Computed values

With r2SCAN, we obtain for WTiSi2C4 (P3m1) (P3m1 order with 30% unlike pairs) a formation energy of 0.0 eV/atom.
With LDA, we obtain for CuPdAu7 (P-31c, #163) (remark: doubtful: it includes the strain energy of another functional's geometry) a formation energy of 0.0 eV/atom.